bare, unpassivated (001) surface of the C54 polymorph of TiSi2, C atom (bonded to O and S, and to Si and Ti of the surface) of intact adsorbed COS, adsorbate coverage of 0.64 per nm² by RPBE ΔSCF on r²SCAN+rVV10 geometries (remark: not checked against measurements; the thin slab distorts; the surface is metastable, as it has a lower form; partly dissociated, with a bond stretched by over 18%) -> C 1s BE shift (adsorbate-free surface WF added, ref. C bound to O and S in COS gas) -6.34 eV
the reaction SiHCl3* → SiCl3* + H* on Si-terminated NiSi2(111) precovered with 5.2 CH2CHCH2 per nm², 1.15 nm² cell by harmonic transition-state theory on optB88-vdW//rev-vdW-DF2 (remark: the same calculation in rev-vdW-DF2 missed its lab check on clean surfaces' barriers; the layer has a lower arrangement that the search missed; the surface itself rearranges; the search may have missed a lower arrangement of the layer; no saddle was found on the path; may be too fast, as any rise to the separated fragments isn't counted) -> log10(reaction probability per collision from the gas) at 300 °C, site blocking by the layer ignored -5.9